Computed values

crystal  space group  case  method  barrier to migration along the (0 0 1) plane [eV]  energy of the highest saddle point for an impurity jump [eV]  three-dimensional diffusion barrier (upper limit) [eV]
4H-carborundum  P63mc  diffusion of Si-site As via Si vacancies, 2- charge state, unpaired electrons: 1  DFT-r2SCAN  2.93  2.38  3.75